Calculations on Te substituting for P (site 6 of 6) in Ga4NP3 (space group Cm) (1 in 12) with DFT-LDA yield a theoretical widest gap near the Fermi level of 0.440 eV and a theoretical gap between filled and empty levels of 0.000 eV.

Calculations on a (010) slab of SrTeO₄ (space group P2/c, no. 13) (12.1 Å slab) with hybrid DFT (HSE06) yield a mean distance to the nearest neighbour of 1.980 Å, a distance between the film's outermost nuclei of 10.38 Å and a shortest distance between two atoms of 1.823 Å.

Calculations on Fe₅Si (space group Cmmm, no. 65) with DFT (r2SCAN) (remark: doubtful: it relaxed to a cell whose proportions differ from the given one's by over 8%) yield a volume of 11.5 Å³ per atom.

Calculations on ordered Mo₀.₅W₀.₅Se₃ (space group Amm2, no. 38) with DFT-LDA yield a density of states within about 0.4 eV of the Fermi level of 0.539 states/eV per atom.